Simulation summary

Calculations on NaLiS2 (space group P-3m1) with GGA-PBE (remark: doubtful: it includes the strain energy of another functional's geometry) yield a configurational energy (P63/mmc ordering taken as zero) of 36.75 meV per atom.
With PW91, we obtain for trigonal RhCo (space group P3m1) (P3m1 configuration, 38% heteroatomic pairs) (remark: doubtful: it includes the strain energy of another functional's geometry) a configurational energy (P63/mmc ordering taken as zero) of -1.779 meV per atom.
Calculations on trigonal TiMoN₂ (space group P3m1) with r²SCAN (remark: doubtful: it includes the strain energy of another functional's geometry) yield a configurational energy (P63/mmc ordering taken as zero) of -17.57 meV per atom.